Relaxed structures from a DFT study of H2 adsorbed on Ru(0001) precovered with 3.1 Me-amd per nm²

They can include metastable forms and reference structures, such as a clean host or a free molecule. Learned potentials proposed many of the starting structures, and made any amorphous part.

A slab (C20H47N10Ru100), relaxed in rev-vdW-DF2 with the first 50 atoms held:
177
Lattice="13.5531 0 0 -6.7765 11.7373 0 0 0 27.5" pbc="T T F"
Ru 0 1.565 6
Ru 2.711 1.565 6
Ru 5.421 1.565 6
Ru 8.132 1.565 6
Ru 10.842 1.565 6
Ru -1.355 3.912 6
Ru 1.355 3.912 6
Ru 4.066 3.912 6
Ru 6.777 3.912 6
Ru 9.487 3.912 6
Ru -2.711 6.26 6
Ru 0 6.26 6
Ru 2.711 6.26 6
Ru 5.421 6.26 6
Ru 8.132 6.26 6
Ru -4.066 8.607 6
Ru -1.355 8.607 6
Ru 1.355 8.607 6
Ru 4.066 8.607 6
Ru 6.776 8.607 6
Ru -5.421 10.955 6
Ru -2.711 10.955 6
Ru 0 10.955 6
Ru 2.711 10.955 6
Ru 5.421 10.955 6
Ru 1.355 0.782 8.138
Ru 4.066 0.782 8.138
Ru 6.777 0.782 8.138
Ru 9.487 0.782 8.138
Ru 12.198 0.782 8.138
Ru 0 3.13 8.138
Ru 2.711 3.13 8.138
Ru 5.421 3.13 8.138
Ru 8.132 3.13 8.138
Ru 10.843 3.13 8.138
Ru -1.355 5.477 8.138
Ru 1.355 5.477 8.138
Ru 4.066 5.477 8.138
Ru 6.777 5.477 8.138
Ru 9.487 5.477 8.138
Ru -2.711 7.825 8.138
Ru 0 7.825 8.138
Ru 2.711 7.825 8.138
Ru 5.421 7.825 8.138
Ru 8.132 7.825 8.138
Ru -4.066 10.172 8.138
Ru -1.355 10.172 8.138
Ru 1.355 10.172 8.138
Ru 4.066 10.172 8.138
Ru 6.777 10.172 8.138
Ru -0.009 1.563 10.269
Ru 2.718 1.568 10.267
Ru 5.426 1.575 10.275
Ru 8.123 1.578 10.273
Ru 10.845 1.564 10.267
Ru -1.358 3.908 10.262
Ru 1.363 3.914 10.273
Ru 4.07 3.91 10.279
Ru 6.774 3.908 10.299
Ru 9.473 3.912 10.287
Ru -2.715 6.261 10.274
Ru 0.007 6.258 10.28
Ru 2.701 6.255 10.277
Ru 5.422 6.262 10.273
Ru 8.134 6.266 10.292
Ru -4.066 8.607 10.286
Ru -1.356 8.604 10.267
Ru 1.355 8.603 10.267
Ru 4.067 8.601 10.263
Ru 6.782 8.619 10.294
Ru -5.419 10.938 10.279
Ru -2.716 10.956 10.278
Ru -0.001 10.954 10.267
Ru 2.708 10.954 10.262
Ru 5.419 10.954 10.274
Ru 1.398 0.816 12.297
Ru 4.074 0.779 12.315
Ru 6.776 0.752 12.316
Ru 9.476 0.759 12.296
Ru -0.015 3.107 12.309
Ru 2.693 3.103 12.317
Ru 10.894 3.115 12.314
Ru -1.359 5.444 12.297
Ru 6.771 5.511 12.317
Ru -2.684 7.814 12.308
Ru 2.721 7.841 12.3
Ru 5.421 7.829 12.305
Ru -1.333 10.193 12.308
Ru 1.33 10.193 12.303
Ru 12.212 0.769 12.386
Ru 5.398 3.143 12.426
Ru 8.176 3.12 12.422
Ru 1.317 5.466 12.397
Ru 4.079 5.484 12.377
Ru 9.509 5.458 12.387
Ru 0.006 7.817 12.41
Ru 8.135 7.849 12.414
Ru -4.049 10.16 12.41
Ru 4.035 10.161 12.391
Ru 6.706 10.217 12.373
N 6.082 11.45 14.248
H 1.279 0.518 14.355
N 8.804 3.071 14.459
N 5.144 3.335 14.514
N 9.718 5.213 14.459
N 1.005 5.485 14.478
N 4.243 5.474 14.451
N 0.095 7.627 14.509
N 8.097 8.089 14.504
N -4.033 9.931 14.504
N 4.06 10.338 14.478
H 2.043 3.668 14.637
H 6.921 6.36 14.639
H 2.965 7.113 14.567
H -3.105 7.169 14.598
H -2.415 11.237 14.643
H 8.02 1.133 14.661
H 5.644 1.321 14.729
H 2.276 9.275 14.669
H -0.427 9.643 14.686
C 0.373 0.387 14.992
C 5.043 11.01 15.036
H 9.724 1.274 15.148
C 9.498 4.047 15.071
C 4.79 4.468 15.138
C 0.459 6.509 15.148
C 3.79 6.664 15.149
C 8.743 1.79 15.165
C 1.377 4.301 15.246
H -1.992 5.938 15.233
C -3.056 6.223 15.163
H 4.579 7.432 15.232
C -4.806 9.055 15.162
H 0.074 1.392 15.334
C 7.319 7.148 15.3
C -0.413 8.735 15.312
C 2.938 9.889 15.297
C -3.214 10.847 15.293
C 5.443 2.191 15.37
H 0.492 3.684 15.502
H -1.449 8.556 15.656
H 2.34 10.738 15.674
H -3.783 11.721 15.665
H 6.457 7.637 15.79
H -6.056 11.525 15.85
H 4.588 1.942 16.027
H 6.331 2.352 16.003
H 7.921 6.65 16.081
H 8.426 1.896 16.22
H 1.914 4.552 16.178
H -3.44 6.429 16.181
H 3.39 6.448 16.156
H 0.22 8.949 16.193
H 3.265 9.275 16.156
H -2.732 10.354 16.155
H 10.659 2.83 16.411
C 10.085 3.769 16.442
C 5.04 11.332 16.512
C 5.026 4.599 16.629
C 0.248 6.386 16.645
H 12.125 0.636 16.684
C -4.937 9.137 16.67
H 10.761 4.56 16.774
H 5.94 4.066 16.921
H -0.055 5.366 16.915
H 5.14 5.645 16.93
H -0.527 7.071 17.005
H 7.59 8.9 16.984
H 4.049 11.193 16.954
H -4.687 10.132 17.052
H 5.749 10.691 17.063
H 9.301 3.646 17.207
H 4.198 4.163 17.215
H 1.175 6.61 17.202
H -4.274 8.41 17.17
H -0.664 3.439 18.854
H -0.574 3.537 19.593
